Calculated properties

Formula & Case & Functional & Remark & Lower limit of log10(uptake rate on TiN(100) / uptake rate on Si$_{3}$N$_{4}$) at 350 °C & Upper bound of the log10 uptake-rate ratio of TiN(100) to Si$_{3}$N$_{4}$ at 350 °C \\
\hline
clean TiN(100) vs. amorphous Si$_{3}$N$_{4}$ (4.3 NH$_{2}$/nm², 4.3 NH/nm²) & initial uptake of tricarbonyl(1,3-cyclohexadiene)ruthenium after the inhibitor bis(dimethylamino)dimethylsilane (100 Pa; a layer with a one-molecule gap in each cell wherever it stays), gas-phase precursor at a pressure of 10 Pa & transition-state theory on r²SCAN+rVV10 (no better than guessing on published processes) & this method missed its lab check on sticking probabilities; first steps on ideal surfaces, not a film's selectivity; one patch of a glass that a learned potential made; the limits are for a further step that takes 1 s or no time; the slab has a lower form; this approach missed its lab check on selectivity; uptake on TiN(100) is rough & 9.8 & 11.9 \\